First-principles data

crystal & symmetry & case & method & result \\
\hline
Nb2Pd3Ag & P4mm & - & SevenNet-0 (machine-learned potential) & average volume per atom 16.7 A^3/atom \\
Co6NiTa2V2 & P3m1 & -3% biaxial strain in the (0001) plane & r2SCAN meta-GGA & density of states within about 0.4 eV of the Fermi energy 0.773 states/eV per atom; strain energy 35.01 meV per atom; mean in-plane stress (negative in compression) -15.69 GPa \\